Compound & Space group & Case & Functional & Remark & Result \\
\hline
theta-Al2O3 & - & Mg atom occupying an Al lattice site adjacent to a N atom occupying an O lattice site (Mg_Al–N_O), charge +1, spin 1/2, on the O site with 3 Al at a mean 1.83 Å and the Al site with 6 O at a mean 1.93 Å, about C1 symmetry, nucleus: O with 3 Al at 1.78 to 2.02 Å and 1 Mg at 2.02 Å, 3.08 Å from the atom with the most spin & HSE & - & principal ¹⁷O hyperfine value (smallest in size) -0.87 MHz; principal ¹⁷O hyperfine value (middle in size) -0.93 MHz; principal ¹⁷O hyperfine value (largest in size) -6.62 MHz; core-polarization part of the isotropic ¹⁷O hyperfine coupling 1.35 MHz \\
amorphous In-Ga-Zn oxide (In:Ga:Zn = 2:1:1) & - & O atom (bonded to 1 In, 1 Ga and 2 Zn; 2.85 Å from the defect) at an O vacancy holding one H (charge +1; as H on metal; the missing O was bonded to 3 In and 1 Zn; nearest metals In at 2.0 Å, Zn at 2.0 Å, In at 2.3 Å, In at 2.4 Å and Ga at 3.2 Å) & HSE06 on r2SCAN geometries & such values missed their lab check; a learned potential made the glass & quadrupole coupling C_Q of ¹⁷O 3.58 MHz \\
alpha-quartz GeO2 & - & Br atom occupying an O lattice site (Br_O), best-case growth conditions for incorporation, μ_Br = -1.08 eV and μ_O = -2.64 eV with the elemental standard states as zero & r2SCAN with HSE06 band edges & not converged with the cell's size; an unsure finite-size correction; not checked against measurements & formation energy with Fermi level at valence band top (charge +3) -3.11 eV \\
Sn–O bond cleavage in Sn(OH)2F-OSn(OH)3 (a cluster model of SnO2) by H3PO4 in aqueous solution & - & extra explicit waters: 3, etchant: 1 M, path: new group binds to the metal first & ωB97M-V/SMD//B3LYP-D4 & this method missed its lab check; no saddle was found, so a constrained structure stands in for it; includes the metal's uptake of water; the metal may hold too few waters; forms with a further bridge, which can be much lower, were left out & electronic energy of the second transition state relative to the separated reactants (Sn-O breaks and H transfer) -163.4 kJ/mol \\
α-quartz SiO2(10-10) with 7.6 vicinal silanols per nm² & - & ordered monolayer of the silanetriol C6H8O3Si (O-H* + R-Si(OH)3 → O-Si(OH)2R* + H2O, R = phenyl), 3.82 molecules per square nanometre, with 2 in the computational cell & rev-vdW-DF2 & this kind of calculation missed its lab check; such changes were mostly too negative; the silanes aren't cross-linked & change in work function on coating (the step in the vacuum level, with no band bending) -0.69 eV \\
Ni2Si & Pnma & Be migration by the interstitial mechanism, axes b < a < c & PBEsol on r2SCAN geometries & not checked against measurements & migration barrier (along [010]) 0.67 eV; migration barrier (within the (100) plane) 0.95 eV; migration barrier (in all three dimensions) 0.93 eV; solution energy at the highest saddle (against bulk Be) 2.82 eV \\
HfSiO4 & I4_1/amd & Co atom occupying a Hf lattice site (Co_Hf), charge -2, spin 3/2, about Cs symmetry, nucleus: Co with 6 O at 2.05 to 2.33 Å, part of the defect and with the most spin & DD-PBE0 on HSE06 geometries & not checked against measurements & quadrupole coupling eQVzz/h of ⁵⁹Co -74.8 MHz \\
In_P defect close to the pseudomorphic In0.5Ga0.5As-on-InP(001) interface & - & in InP, 5.2 Å from interface 1, bonded to 4 In atoms & HSE & one site in one model; not converged with the cell's size; this method missed its lab check & effective correlation energy U (charge +1) 0.35 eV \\
Ta & P42/mnm & S trapped at a vacancy, the lowest of the inequivalent Ta sites, S next to 8 Ta & r²SCAN & - & shortest S-Ta distance 2.56 Å; distance of S from the nearest ideal Ta site (a vacated one) 0.70 Å \\
MgO & Fm-3m & F on O's site next to Ti on Mg's site, charge +1, spin 1, about C4v symmetry, nucleus: F with 5 Mg at 2.10 to 2.22 Å and 1 Ti at 2.24 Å, part of the defect, 2.24 Å from the atom with the most spin & r2SCAN on HSE06 geometries & - & net spin on the atom (in its Voronoi cell) 0.056 electrons \\
the reaction COOH* → CO2* + H* on Al-terminated Ni2Al3(10-11) & - & - & harmonic transition-state theory on RPBE//rev-vdW-DF2 & - & log10 of the forward rate constant in s⁻¹ (200 °C) 2.3; log10 of the forward rate constant in s⁻¹ (300 °C) 4.1; log10 of the forward rate constant in s⁻¹ (400 °C) 5.4; log10 of the backward rate constant in s⁻¹ (300 °C, per site at unit coverages) -2.7 \\
bare Ir(111) & - & band of the antisymmetric Si-C stretch of CH3 bonded to Si (mixed with the rock of CH3 bonded to Si; 2 modes per cell) at the reacting site before the step SiMe3* → SiMe2* + Me* (earlier: SiMe3(NMe2) dissociates at its bond to NMe2), 1.0 nm² cell & GGA-PBEsol & not checked against measurements & infrared intensity (per cell, field normal to the surface) 0.5 km/mol \\
α-AlF3(01-12) at its sixfold site & - & reaction Al(CH3)* + F* + Al(CH3)3(g) → Al(CH3)2* + AlF(CH3)2(g) at a top Al atom (originally bonded to 6 F), 1.92 nm² cell & ωB97M-V//r2SCAN+rVV10 & not checked against measurements & reaction energy of the ligand's uptake 0.98 eV \\
β-Si3N4 & P63/m & Hf on Si's site next to Mg on Si's site, net spin 1 μB at charge -1 and 0 μB at charge -2 & HSE & such values missed their lab check & relaxation energy (charge -1, from the geometry of charge -2) 0.75 eV; Huang Rhys factor (charge -1, from the geometry of charge -2) 13; effective phonon energy (charge -1, along the -1/-2 configuration coordinate) 47 meV; relaxation energy (charge -2, from the geometry of charge -1) 0.86 eV; Huang Rhys factor (charge -2, from the geometry of charge -1) 14; effective phonon energy (charge -2, along the -1/-2 configuration coordinate) 52 meV \\
GaN & - & Fe atom occupying a Ga lattice site adjacent to a Ge atom occupying a Ga lattice site (Fe_Ga–Ge_Ga), charge 0, spin 2, about C1 symmetry, nucleus: Ga with 4 N at 1.90 to 2.00 Å, 3.17 Å from the atom with the most spin & r2SCAN on HSE06 geometries & the sign means little, as η is near 1 & quadrupole coupling eQVzz/h of ⁶⁹Ga 17.2 MHz \\
clean hexagonal La2O3(0001) & - & surface O atom (bonded to 3 La, and to Hf of the adsorbate; 0.5 Å above the adsorbate-free surface's top heavy atom) beside intact adsorbed HfCp(NMe2)3, at a coverage of 0.83/nm² & r2SCAN ΔSCF on r2SCAN+rVV10 geometries & its lab check passed, but had no case like this; a little less sure, as it converged slowly & core-level O 1s binding energy (from the vacuum level of the adsorbate-free surface, calibrated to one measured line) 533.86 eV \\
AlN & - & O atom occupying a N lattice site adjacent to a Zr atom occupying an Al lattice site (O_N–Zr_Al), charge -1, spin 1/2, about Cs symmetry, nucleus: N with 4 Al at 1.89 to 1.92 Å, 3.51 Å from the atom with the most spin, mean of 2 alike & r2SCAN on HSE06 geometries & - & quadrupole coupling eQVzz/h of ¹⁴N 0.24 MHz; net spin on the atom (in its Voronoi cell) 0.029 electrons \\
one adsorbed magnesium atom at a step with a triangular microfacet (B type) on the (0001) surface of hafnium & - & - & r2SCAN+rVV10 & the slab's magnetism may be an artefact & energy at the step's foot relative to the terrace -0.352 eV \\
Al3Ni & Pnma & N in an interstitial position adjacent to the Ni vacancy (N_i–V_Ni) & PBEsol + defect scattering theory & not checked against measurements & residual resistivity in the dilute limit (averaged over directions) 41.1 μΩ cm per at.% \\
surface-bound SiBr2 on (210)-oriented HfSi (silicon termination, axial lengths b < c < a) & - & - & rev-vdW-DF2 & this method missed its lab check; some starts fell apart, so it may be short-lived & adsorption energy (negative if bound) -2.90 eV; formation energy (against HBr(g), SiH4(g) and H2(g)) -3.12 eV \\
dissociation of adsorbed Si3H8 into adsorbed SiH3SiH2SiH2 and H on F-covered, Si-terminated tetragonal MoSi2(112) (14.5 F nm⁻²) & - & simulation cell of 1.24 nm² in the surface plane & r2SCAN+rVV10//rev-vdW-DF2 & the same calculation in rev-vdW-DF2 missed its lab check on clean surfaces' barriers; the surface itself rearranges; the layer rearranges into a lower form than its reference; the layer has a lower arrangement that the search missed; the barrier may be far too high, as the path may not begin at the reactant's lowest pose; counts from the reactant's rearranged layer; the top may be too high, as its layer is in a higher form than the reactant's; may include a further rebuilding of the surface & activation barrier from the adsorbed reactant 1.62 eV \\
Ta4N5 & I4/m & H migration by the interstitial mechanism & PBEsol on rescaled r2SCAN geometries & not checked against measurements & migration barrier for diffusion in three dimensions (without zero-point energy) 2.03 eV; migration barrier for diffusion in three dimensions (with zero-point energy from r2SCAN) 1.95 eV \\
•GeO_3 dangling-bond defect in the near-interface region of a nitrided GeO2/Ge(001) stack & - & 5.1 Å into the amorphous GeO2 from interface 1, total charge 0, reaction: Ge• + H2O → Ge-OH + H & HSE & one path at one site in one model; the released atom ends up bonded, not free; an end point may not be fully relaxed; more than one step, with one saddle converged; the path dips below its end; not checked against measurements & reverse barrier 1.55 eV \\
interstitial W in a-SiN:H with 20 at.% H & - & charge +4 e, most stable site in each amorphous cell, cell-averaged & r²SCAN & the glass is a bond-switching model; the guest binds to a flaw of the glass in some cells & Bader charge of W 1.99 e; net spin moment 1.5 μB \\
dissociation of adsorbed MeCp into cyclo[C(CH2)CHCHCHCH]* and H* on Rh(100) & - & - & rev-vdW-DF2 & - & C-H distance in the transition state (breaking bond) 1.42 Å; magnitude of the transition state's imaginary frequency (rigid slab) 675 cm-1; net Bader charge on the adsorbate in the transition state -0.14 e; zero-point correction to the forward barrier -0.13 eV \\
an extra Zn atom in amorphous NbN & - & relaxed from the largest voids, mean over sites & r²SCAN & not checked against measurements; a learned potential made the glass; an estimate, as the glass settled further at some sites & solution energy (against bulk Zn) 1.04 eV \\
the reaction Ni(EtCp)2* → Ni(cyclo[C(CHCH3)CHCHCHCH])(EtCp)* + H* on Ni/Si-terminated NiSi(111) precovered with 2.6 H per nm² & - & 1.54 nm² cell & RPBE//rev-vdW-DF2 & any barrier to entering the layer is left out & energy of the transition state relative to the gas-phase reactant 0.70 eV \\
hydrogenated amorphous Si network (H12Si108) in which 10% of the atoms are H & - & reaction Si-Si + CH3OH → Si-OCH3 + H-Si of one molecule with one Si-Si bond, at one 2.45 Å bond picked for a low transition state, with the attacked Si bonded to 1 H and 3 Si, and the leaving Si to 4 Si at angles of 109°, 119° and 122° to the bond & r2SCAN+rVV10 & this method missed its lab check on reaction energies; a learned potential made the glass; some cells of the glass have a lower form; includes a settling of the glass itself & reaction energy (from the free gas and the empty glass, negative if favourable) -2.04 eV \\
elementary step AlH(CH3)2Cl* + * → Al(CH3)2Cl* + H* on Al3Ta(110) with Al termination & - & - & harmonic transition-state theory on optB88-vdW//rev-vdW-DF2 & the same calculation in rev-vdW-DF2 missed its lab check on barriers & log10 of the forward rate constant in s⁻¹ (200 °C) 5.9; log10 of the forward rate constant in s⁻¹ (300 °C) 6.9; log10 of the forward rate constant in s⁻¹ (400 °C) 7.6; log10 of the backward rate constant in s⁻¹ (300 °C, per site at unit coverages) 9.3 \\
gas-phase ligand exchange Pt(CH3)2(cod) + SiH2I2 → Pt(CH3)(cod)I + SiH2ICH3 & - & cod: 1,5-cyclooctadiene & PBE0-D3(BJ)//ωB97X-D3(BJ) & not checked against measurements & reaction enthalpy at 298 K -83.7 kJ/mol \\
out-diffusion of boron at the (111) face of molybdenum & - & areal density 1.9 B atoms/nm², from the strongest binding site no more than 2.15 Å below the surface to the strongest one on it & r2SCAN+rVV10 + harmonic transition-state theory on rescaled rev-vdW-DF2 geometries and vibrations & not checked against measurements; a host atom moved far off its site; a whole plane shifted sideways, so it may depend on the slab's size & log10 of the rate constant in s⁻¹ (200 °C) -4.4; log10 of the rate constant in s⁻¹ (300 °C) -1.4; log10 of the rate constant in s⁻¹ (400 °C) 0.6 \\
WC & P-6m2 & Zr diffusion by exchange with a vacancy, substitutional on the W site, paired with V_W & r²SCAN & not checked against measurements; may not be converged with the cell's size & solute-vacancy binding energy (positive if they attract) 0.71 eV \\